Simulation summary

Task: estimate the r²SCAN result for SrF2 in Fm-3m (fluorite-type structure, in tension along [111], other stresses relaxed).
Answer: shortest Sr–F bond length at peak stress among bonds present in the unstrained crystal 2.48 angstrom, longest Sr-F distance at maximum stress among pairs that are neighbours in the undeformed lattice 2.87 angstrom, min. F-F distance at max. stress (neighbors defined at zero strain) 2.97 angstrom and d_max(F–F) at peak stress over the neighbour pairs of the undeformed lattice 3.00 angstrom

Task: estimate the r²SCAN result for Ca-substituted polar orthorhombic ZrO2 with Ca on 3.12% of cation sites, having compensating vacancies on 1.56% and uncompensated vacancies on 3.12% of its O sites (stress-free, one Zr31CaO61 SQS, homogeneous ferroelectric reversal along the tetragonal-mediated path) (remark: the same calculation in r2SCAN+rVV10 missed its lab check; real films switch at far lower fields).
Answer: Ec (intrinsic, max. path slope, forward) 6.9 MV/cm and Ec,int from the path's maximum slope, backward direction 4.7 MV/cm

Task: estimate the HSE06 + transition-state theory with a kT/h prefactor result for a regular As-As bond near the interface of Al2O3 on As-terminated GaAs(001) (1.0 Å into the GaAs from interface 1, the upper As-terminated (001) face of GaAs against Al2O3, total charge +1, reaction: among the atoms of As-H-As, a step that breaks As-As and As-H and forms As-As and As-H) (remark: one path at one site in one model; a more direct path may be much lower; not checked against measurements).
Answer: log₁₀ of the forward reaction rate (s⁻¹) including zero-point energy at 125 °C 1.4, log₁₀ of the forward reaction rate (s⁻¹) including zero-point energy at 400 °C 6.3, log10(k_rev/s⁻¹) with zero-point energy correction at 125 °C -2.7 and log10(k_rev/s⁻¹) with zero-point energy correction at 400 °C 3.9

Task: estimate the r²SCAN result for W transport along the coincidence interface of Rh(111) with α-Al2O3(0001), Al-terminated (periodic interface cell with 3:1 surface cells, 30° between the lattices, Al2O3 strain -2.2% × -2.2%) (remark: this method missed its lab check; an idealized interface; the cell's two interfaces act on each other across the thin layer).
Answer: E(substitutional W) − E(most stable W state there) 0.00 eV and energy of the W–vacancy pair on the Rh lattice sites above the W ground-state configuration there 0.84 eV

Task: estimate the r²SCAN result for tetragonal titanium tantalum nitride (TiTaN2) in I4_1/amd.
Answer: length of lattice vector a 4.325 angstrom and lattice parameter c 8.662 angstrom

Task: estimate the r²SCAN result for Sc diffusion by exchange with a vacancy in cubic hafnium carbide (HfC) in Fm-3m (substituting for Hf, as a complex with a vacant Hf site) (remark: not checked against measurements; a lower path may be missing; activation energies built on it missed their lab check).
Answer: barrier to long-range 3D migration 5.59 eV and peak energy of the highest impurity–vacancy exchange step, measured from the most strongly bound impurity–vacancy pair 5.54 eV

Q: What does r²SCAN give for InGaZnO4 in the R3m structure with 11.1% La occupancy of the In positions (dopant density 1.4×10²¹ cm⁻³) (regular array of neutral impurities, Ga and Zn on separate planes, crystal clamped at its undoped r2SCAN lattice) (remark: not checked against measurements)?
A: The average relative lattice constant change expected on relaxing the supercell is 0.480 %, the Δc/c upon cell relaxation is -0.240 %, the stress-free strain perpendicular to c is 0.840 %, the relative change in lattice parameter per unit dopant concentration is 3.52 Å³ and the theoretical band gap change due to dopant-induced lattice strain alone is -0.037 eV.

Q: What does optB88-vdW on rev-vdW-DF2 geometries give for an ordered monolayer of the phosphonic acid C11H26NO3P (R-PO(OH)2 → RPO3H* + ½ H2, R = 11-aminoundecyl) on bare Cu(100) (3.94 molecules per nm², 1 per cell) (remark: not checked against measurements; noisy by about 0.05 eV)?
A: The work function of the unfunctionalized surface is 4.87 eV.

Task: estimate the HSE06 result for B_{C}-Sn_{C} in cubic diamond (C) (charge 0, spin 1/2, about C3v symmetry, nucleus: C with 4 C at 1.52 to 1.55 Å, 2.21 Å from the atom with the most spin, mean of 3 alike).
Answer: smallest-magnitude principal component of the carbon-13 HFC tensor 31.5 MHz, ¹³C hyperfine tensor eigenvalue with the second-largest absolute value 31.6 MHz, largest-magnitude principal component of the carbon-13 HFC tensor 47.6 MHz and core-polarization contribution to the ¹³C isotropic hyperfine coupling constant -4.60 MHz

Q: What does LDA on PBEsol geometries give for a-Ru24W36N40 (melt-and-quench method) (remark: a learned potential made the glass)?
A: The Fermi-level density of states is 0.48 states/(eV atom).

Task: estimate the ωB97M-V//ωB97X-D3(BJ) result for the reactant complex of the gas-phase protolysis Pt(CH3)(cod)Cl + HCl → Pt(cod)Cl2 + CH4 (singlet; cod: 1,5-cyclooctadiene) (remark: not checked against measurements).
Answer: 298 K enthalpy referenced to the isolated reactants -31.1 kJ mol⁻¹

Task: estimate the PBEsol result for disorder due to antisite defects in cubic Zr-Al compound Zr3Al in Pm-3m (S_LRO = 0.74, versus 1 for the ordered crystal and 0 for random site occupancy).
Answer: r.m.s. atomic displacement √⟨u²⟩ relative to the lattice sites 0.10 angstrom and largest principal lattice strain in any cell vs. the perfect crystal at the same volume (±2 points) 0.6 %

Task: estimate the HSE06 ΔSCF on r2SCAN+rVV10 geometries result for a surface O atom (bonded to Si, and to Ga of the adsorbate; level with the adsorbate-free surface's top heavy atom) beside the adsorbed product of the step O-H* + GaMe3 → O-GaMe2* + CH4 on Si(100)-(2×1):H,OH with one of each on every dimer and all OH along the same edge of the row (areal coverage of 0.85 per square nanometer) (remark: its lab check passed, but had no case like this; the surface is metastable, as it has a lower form; the product may have lower forms).
Answer: O 1s binding energy (referenced to the vacuum level of the adsorbate-free surface, calibrated to one measured line) 534.56 eV

Q: What does r2SCAN on HSE06 geometries give for La_{Zr}-La_{Zr} in m-ZrO2 (charge -1, spin 1/2, about C1 symmetry, nucleus: Zr with 7 O at 2.07 to 2.20 Å, 2.18 Å from the atom with the most spin) (remark: this charge is never the stable one)?
A: The spin density integrated over the atom's Voronoi cell is -0.017 electrons.

Q: What does r2SCAN+rVV10 give for the reaction Si-O + H2 → Si-H + H-O of one molecule with one Si-O bond in amorphous Zn2SiO4 (at one 1.6 Å bond picked as typical, with the attacked Si bonded to 4 O, and the leaving O to 1 Si and 2 Zn at angles of 96° and 149° to the bond) (remark: barely checked against measurements; a learned potential made the glass; other bonds change too; probably about 0.2 eV too low, to judge by coupled cluster on molecules; the search is unsure in glasses with a metal; reducing the cations instead may be far more favourable; the attacked bond doesn't fully break)?
A: The TS energy (relative to the isolated molecule and bare glass) is 1.76 eV and the activation energy relative to the molecule's lowest-energy state next to the bond is 1.67 eV.

Task: estimate the r2SCAN+rVV10 result for an I atom (in a molecule with no bond to the surface; bonded to Hf; one of 4 alike) of intact adsorbed HfI4 on Ru(0001) with 1 ML of H in fcc sites (areal coverage of 0.99 per square nanometer).
Answer: I-Hf bond distance 2.67 angstrom and height z (z = 0 at the top heavy atom of the adsorbate-free surface) 4.1 angstrom

Task: estimate the r2SCAN on r2SCAN+rVV10 geometries result for a Si atom (in C4H12NSi; bonded to N and 2 C, and to 2 Ta of the surface) of reacted SiMe3(NMe2) (split into C4H12NSi (on Ta), CH2 (on Ta) and H (on Ta)) on bare θ-TaN(0001), ending in Ta (coverage 1.12 per nm²) (remark: the surface is metastable, as it has a lower form; other products may be lower).
Answer: Bader charge on Si in the ground state 1.60 e, Si Bader charge (core-hole state, incl. hole charge) 0.90 e and change in adsorbate Bader electron population from the ground state to the core-hole state (overestimates electron transfer) 0.90

Task: estimate the r2SCAN ΔSCF result for a metal with a share of the trapped electrons at an O vacancy holding one H (charge -1; with two electrons trapped on metals) in amorphous indium-zinc oxide (5:1 In:Zn) (remark: not checked against measurements; a learned potential made the glass; without the cell's charged background, about 0.2 eV higher per unit of positive charge; most sites may ionize in a larger cell; some sites aren't minima in HSE06; most sites are probably less stable than at charge +1).
Answer: mean In 3d core-level binding-energy shift over 21 In sites (relative to the In mean in the defect-free film) -0.30 eV, ΔEB(In 3d) relative to the In average in the defect-free film (minimum of 21 In sites) -0.69 eV, In 3d binding energy minus its mean over In atoms in the defect-free film, highest of 21 sites where the atom in question is In 0.15 eV, site-averaged In 3d CLS in 3-fold oxygen coordination (5 sites, site BE minus mean In BE in the defect-free film) -0.22 eV and site-averaged In 3d CLS in 4-fold oxygen coordination (12 sites, site BE minus mean In BE in the defect-free film) -0.33 eV

Task: estimate the DD-RSH-CAM result for Hf on Zn's site in MgZnSe2 in P-4m2 (an ordered alloy) (remark: spin-orbit coupling matters here, and is left out; less sure for a partly filled d or f shell).
Answer: (2+/1+) level relative to the valence band maximum 2.36 eV and (2+/1+) level's depth below the conduction band minimum 1.40 eV

Task: estimate the r2SCAN+rVV10 result for the reaction Zr-O + HCl → Zr-Cl + H-O of one molecule with one Zr-O bond in amorphous Zr2Al2O7 (at one 2.32 Å bond picked as typical, with the attacked Zr bonded to 8 O, and the leaving O to 2 Al and 2 Zr at angles of 95°, 97° and 107° to the bond) (remark: this method missed its lab check on reaction energies; a learned potential made the glass; other bonds change too; the search is unsure in glasses with a metal; the molecule falls apart with no barrier; the attacked bond doesn't fully break).
Answer: reaction free energy ΔG (T = 25 °C, p = 1 bar for each gas) 2.53 eV, reaction free energy ΔG (T = 400 °C, p = 1 bar for each gas) 3.17 eV and reaction free energy ΔG (T = 900 °C, p = 1 bar for each gas) 4.02 eV

Q: What does r²SCAN give for Sn diffusion along the Cu(111)/Ti-terminated TiN(111) coincidence interface (periodic interface cell with 4:3 surface cells, 30° between the lattices, TiN strain -2.4% × -2.4%) (remark: this method missed its lab check; an idealized interface)?
A: The migration energy of the Sn–vacancy pair on Cu sites along [-101] is 1.10 eV and the migration energy of the Sn–vacancy pair on Cu sites along [1-21] is 1.10 eV.

Q: What does r²SCAN give for a hydroxyl's H at interstitial H (charge -1; with two electrons trapped on metals) in amorphous indium-gallium oxide (1:1 In:Ga) (remark: such values missed their lab check, which had only other elements; a learned potential made the glass; some sites may ionize in a larger cell; some sites aren't minima in HSE06; most sites include a lasting rearrangement of the glass; most sites are probably less stable than at charge +1)?
A: The unsigned quadrupolar coupling C_Q of the ²H nucleus, average of 32 sites is 0.228 MHz, the ²H C_Q magnitude (min. of 32 sites) is 0.146 MHz, the magnitude of the ²H NQCC C_Q, highest of 32 sites is 0.290 MHz, the 1σ width of the distribution of ²H quadrupolar coupling (C_Q) magnitudes over 32 sites is 0.044 MHz, the ²H quadrupole coupling constant magnitude C_Q averaged over the 3 sites where the parent O is coordinated by 2 Ga is 0.190 MHz and the avg. absolute ²H QCC (C_Q, 9 sites, attached O bonded to 2 In + 1 Ga) is 0.240 MHz.

Q: What does r²SCAN give for Al_{Ga}-Si_{Ga} in alpha-GaN (charge +1, Cs symmetry, local vibrational mode: the 2nd highest of 9 found about its light atoms, mainly a stretch of N-Si) (remark: further local modes may be missing; may lie within the host's longitudinal optical band)?
A: The Δω_harm (²⁸Si→³⁰Si at defect Si) is -5.1 cm^-1 and the change in harmonic vibrational frequency upon ¹⁵N labeling of one ¹⁴N located 1.78 Å from the Si of the defect is -12.7 cm^-1.

Q: What does r2SCAN+rVV10 give for a surface Mg atom (bonded to 5 O, and to N of the adsorbate; 0.1 Å above the adsorbate-free surface's top heavy atom; one of 2 alike) beside intact adsorbed SiH2(NEt2)2 on clean MgO(100) surface (areal coverage of 0.57 per square nanometer)?
A: The minimum bond distance r_min(Mg–O) is 2.02 angstrom, the Mg-O bond length (max) is 2.22 angstrom and the Mg–N(ads) bond length is 2.43 angstrom.